Compound & Space group & Method & Asymmetry parameter of the electric field gradient at Hf \\
\hline
orthorhombic Sc$_3$HfPt$_2$ & Pmc2$_1$, orthorhombic & r²SCAN & 0.71 \\